First-principles data

Crystal	Case	Method	Remark	Thermochemical threshold energy at 0 K [eV]
gas-phase dissociative ionization e⁻ + GaMe3 → GaMe2⁺ + CH3 + 2 e⁻	-	B2GP-PLYP-D3(BJ)//ωB97X-D3(BJ)	not checked against measurements	9.05
gas-phase ion-pair formation e⁻ + nPrOH → nPr⁺ (rearranged) + OH⁻ + e⁻	parent molecule: 1-propanol	CCSD(T)//ωB97X-D3(BJ)	not checked against measurements	9.47
gas-phase ion-pair formation e⁻ + CuCp(SMe2) → Cu(SMe2)⁺ + Cp⁻ + e⁻	-	r2SCAN-D4//ωB97X-D3(BJ)	not checked against measurements	7.55
gas-phase DEA reaction ZnF(NH2) + e⁻ → Zn(NH2)⁻ + F	-	B2GP-PLYP-D3(BJ)//ωB97X-D3(BJ)	not checked against measurements	4.20
gas-phase dissociative ionization e⁻ + Mo(O)Me → MoMe⁺ + O + 2 e⁻	-	B2GP-PLYP-D3(BJ)//ωB97X-D3(BJ)	not checked against measurements	13.48
gas-phase dissociative electron attachment e⁻ + OsCp → Os⁻ + Cp	-	B2GP-PLYP-D3(BJ)//ωB97X-D3(BJ)	not checked against measurements; a structure keeps a stray imaginary mode	2.73
gas-phase dissociative electron attachment e⁻ + allyl → CH2CHCH⁻ + H	parent molecule: allyl radical	PBE0-D3(BJ)//ωB97X-D3(BJ)	not checked against measurements	3.85
gas-phase DEA channel SiF4(py) + e⁻ → F⁻ + SiF3(py)	py: pyridine	B2GP-PLYP-D3(BJ)//ωB97X-D3(BJ)	not checked against measurements	2.41
gas-phase DEA reaction AsO2 + e⁻ → AsO⁻ + O	-	CCSD(T)//ωB97X-D3(BJ)	not checked against measurements	2.38
the gas-phase dissociative ionization e⁻ + SiF(NH2) → Si(NH2) + F⁺ + 2 e⁻	-	ωB97M-V//ωB97X-D3(BJ)	not checked against measurements	23.82
gas-phase electron-impact dissociative ionization e + ReO2F → ReOF⁺ + O + 2e	-	PBE0-D3(BJ)//ωB97X-D3(BJ)	not checked against measurements	15.83
the gas-phase dissociative ionization e⁻ + (CF3CO)2O → CF3C(O)OCO + CF3⁺ + 2 e⁻	parent molecule: trifluoroacetic anhydride	PBE0-D3(BJ)//ωB97X-D3(BJ)	-	12.69
gas-phase dissociative ionization e⁻ + IrMe(CO)4 → IrMe(CO)3 + CO⁺ + 2 e⁻	-	r2SCAN-D4//ωB97X-D3(BJ)	not checked against measurements	14.98
the gas-phase dissociative electron attachment e⁻ + SO2 → SO⁻ + O	-	B2GP-PLYP-D3(BJ)//ωB97X-D3(BJ)	not checked against measurements	4.36
the gas-phase dissociative electron attachment e⁻ + GaF3(NHMe2) → GaF2(NHMe2) + F⁻	-	B2GP-PLYP-D3(BJ)//ωB97X-D3(BJ)	not checked against measurements	2.37
gas-phase dissociative ionization e⁻ + WCp → W + Cp⁺ + 2 e⁻	-	CCSD(T)//ωB97X-D3(BJ)	not checked against measurements; some of this molecule's thresholds have a large triples correction; a ground state's spin is unsure; a structure keeps a stray imaginary mode	11.83